With HSE06 hybrid DFT, we obtain for Co on the Cr site (Co_Cr) in CrMo3 (space group Pm-3n) (1-in-8 replacement) a substitutional energy of -0.21 eV. With SG4, we obtain for As on the Sb site (As_Sb) in BaSb2B2O7 (space group R32) (1-in-8 replacement) a substitutional energy of 0.00 eV.